* bare copper(111), reaction TiBr4 → TiBr3* + Br* at a full inhibitor layer of butanethiol (bound by BuSH → C4H9S* + ½ H2; 6.1 per nm²), surface cell area 1.48 nm²: r2SCAN+rVV10 (remark: an inhibitor lifts off the surface, over an unknown barrier; includes a rearrangement of the surface; the inhibitors move aside, over an unknown barrier) Bader charge of the reacting Cu atom at the transition state 0.18 e, Bader charge of the reacting Ti atom at the transition state 1.79 e, Bader charge of the reacting Br atom at the transition state -0.54 e